We ran DFT-r2SCAN on an O atom (bonded to 1 In and 3 Zn at 1.98 to 2.13 Å) in amorphous InZnO_x (In/Zn = 1/3) (pristine, quenched model 2) (remark: such values missed their lab check; a learned potential made the glass) and found that its ¹⁷O quadrupole coupling C_Q (eQV_zz/h) is -1.46 MHz and its EFG asymmetry parameter η is 0.37.

When the Mn-decorated (10-12)[1-210] symmetric tilt grain boundary in hcp Ru (substitutional (Ru replaced), solute loading 2.92 atoms per nm²) is calculated with DFT-r2SCAN, the d_min(Mn-Ru) is 2.50 angstrom, the Bader charge on the manganese solute is 0.64 e and the change in grain boundary normal expansion with respect to the clean boundary is -0.05 angstrom.

When a Zn atom (bonded to 4 O; 3.54 Å from the defect) at an O vacancy (charge 0; the missing O was bonded to 2 Ga and 1 Zn; nearest metals Ga at 1.6 Å, Ga at 1.7 Å, Zn at 2.6 Å, Ga at 3.3 Å and Zn at 3.5 Å) in InGaZnO4 in a low-density amorphous state at 5.24 g/cm³ is calculated with DFT-r2SCAN (remark: not checked against measurements; a learned potential made the glass; with the core hole its sign may differ), the Zn 1s binding energy shift without final-state effects, relative to the Zn average in the defect-free film is 0.22 eV and the initial-state Zn 1s core-level binding energy shift relative to the same atom in the defect-free structure is 0.02 eV.

When an isolated pair of neutral C and Pb atoms (lowest electronic state found) is calculated with scalar-relativistic r2SCAN, the HOMO energy at 0.5 Å is -7.04 eV, the HOMO energy at 0.6 Å is -6.60 eV, the HOMO energy at 0.7 Å is -6.54 eV, the HOMO energy at 0.8 Å is -6.58 eV, the HOMO energy at 0.9 Å is -6.67 eV and the HOMO energy at 1 Å is -6.75 eV.